In2Ga3Sb2As3 in Imm2 by PET-OMAD-S (machine-learned potential) → ΔEf -0.17 eV/atom